With DFT (PBE), we obtain for Bi2TiFeO6 in Amm2, no. 38 (-3% biaxial strain in the (001) plane) a longest distance from Ti to its first shell of neighbours of 1.881 Å and a strain normal to the (001) plane of 4.750 %.
With DFT (PBEsol), we obtain for Ti4CN3 in Pmmm, no. 47 (+1.5% biaxial strain in the (001) plane) a longest distance from Ti to its first shell of neighbours of 2.141 Å and a strain normal to the (001) plane of -0.934 %.
Calculations on Hf3Ti5N8 in P2/m (+2% biaxial strain in the (001) plane) with DFT (r2SCAN) yield a longest distance from Ti to its first shell of neighbours of 2.249 Å and a strain normal to the (001) plane of -1.376 %.
With DFT (PBEsol), we obtain for Hf2ZrTiO8 in C222, no. 21 (+4.5% biaxial strain in the (001) plane) a longest distance from Ti to its first shell of neighbours of 2.093 Å and a strain normal to the (001) plane of -5.506 %.
Calculations on Ba2ZrTiO6 in Pmm2 (-3% biaxial strain in the (001) plane) with DFT (PBEsol) yield a longest distance from Ti to its first shell of neighbours of 2.001 Å and a strain normal to the (001) plane of 3.542 %.
Calculations on HfTi3Si4 in Pm, no. 6 (+1.5% biaxial strain in the (001) plane) with DFT (r2SCAN) yield a longest distance from Ti to its first shell of neighbours of 2.817 Å and a strain normal to the (001) plane of -1.211 %.
Calculations on Ti2VMn2Zn3 in Amm2, no. 38 with DFT (PBEsol) (remark: doubtful) yield a longest distance from Ti to its first shell of neighbours of 3.247 Å.
With DFT (r2SCAN), we obtain for HfTi5Si6 in Pmmm, no. 47 (at 20 GPa) a longest distance from Ti to its first shell of neighbours of 2.770 Å and a change in volume of -11.26 %.
Calculations on WTiMo2Te8 in Pmm2 (+0.75% uniaxial strain along [100]) with rev-vdW-DF2 yield a longest distance from Ti to its first shell of neighbours of 2.794 Å and a mean transverse strain of -0.238 %.
Calculations on Ti2RuIrO8 in Cmm2, no. 35 (-2% uniaxial strain along [010]) with DFT (PBE) yield a longest distance from Ti to its first shell of neighbours of 2.059 Å and a mean transverse strain of 0.552 %.
Calculations on TiRuNi2Si8 in Cmmm, no. 65 (at 8 GPa) with DFT (PBEsol) yield a longest distance from Ti to its first shell of neighbours of 2.521 Å and a change in volume of -4.476 %.
With DFT (PBE), we obtain for HfZr2TiSi4 in Pm, no. 6 (+2% biaxial strain in the (001) plane) a longest distance from Ti to its first shell of neighbours of 2.863 Å and a strain normal to the (001) plane of -1.597 %.